Calculated properties

With r2SCAN+rVV10 on rescaled PBEsol geometries, we obtain for the (553) surface of Al in Fm-3m (unreconstructed, vicinal to (111)) (remark: not checked against measurements) an E_vac − E_F of 4.1 eV. Experimentally, Al (Fm-3m) has a work function of 4.41 eV. With r2SCAN+rVV10, we obtain for Mo(110) with Ag in a quarter of its top layer (remark: the added element's arrangement is assumed) an E_vac − E_F of 4.7 eV. With RPBE, we obtain for Ru(0001) with Sn in a quarter of its top layer (remark: the added element's arrangement is assumed) an E_vac − E_F of 4.4 eV. With DFT (PBEsol), we obtain for 1/4 ML Cl on Cu(111) (remark: the added element's arrangement is assumed) an E_vac − E_F of 5.2 eV. Calculations on the (1 1 1) surface plane of Ni₂Si in #62 (outer planes as cut: Ni/Ni/Si/Si at depths of 0.0/0.2/0.7/0.9 Å, axes: 5.0 × 3.7 × 7.0 Å) with r2SCAN+rVV10//rev-vdW-DF2 (remark: not checked against measurements) yield an E_vac − E_F of 4.8 eV. Experimentally, Ni2Si (Pnma) has a work function of 4.94 eV. Calculations on Pt-doped W(110) with 0.25 ML Pt substituted in the surface layer with r2SCAN+rVV10 (remark: the added element's arrangement is assumed) yield an E_vac − E_F of 4.9 eV. Calculations on the (210) surface of TiSi in Pnma (outer planes as cut: Ti2/Si2/Si2/Ti2 at depths of 0.0/0.1/1.8/1.9 Å, axes: 6.5 × 3.6 × 5.0 Å) with RPBE//rev-vdW-DF2 (remark: not checked against measurements) yield an E_vac − E_F of 3.7 eV. Calculations on the (4 0 1) surface plane of RuAl in #221 (unreconstructed, vicinal to Al-ended (100), second lowest-energy edge termination in PBEsol at midway chemical potentials, whose least coordinated atom is Al with 8 neighbours, with 0.5 fewer Al atoms per period than the crystal and its terraces would have) with RPBE on rescaled PBEsol geometries (remark: not checked against measurements) yield an E_vac − E_F of 3.7 eV. With RPBE, we obtain for Pb-doped Ir(111) with 0.25 ML Pb substituted in the surface layer (remark: the added element's arrangement is assumed) an E_vac − E_F of 4.0 eV. Calculations on the (1 1 0) surface plane of Mo₃Si in #223 (outer planes as cut: Mo2/Mo2/Si2/Mo2 at depths of 0.0/0.9/1.7/2.6 Å) with optB88-vdW//rev-vdW-DF2 (remark: not checked against measurements) yield an E_vac − E_F of 4.8 eV. With RPBE//rev-vdW-DF2, we obtain for the (1 1 0) surface plane of CoSi in #198 (outer planes as cut: CoSi/Si/Si/CoSi at depths of 0.0/0.6/1.0/1.6 Å) (remark: not checked against measurements) an E_vac − E_F of 4.7 eV. In experiments on CoSi (P213), the work function is 4.87 eV (polycrystal).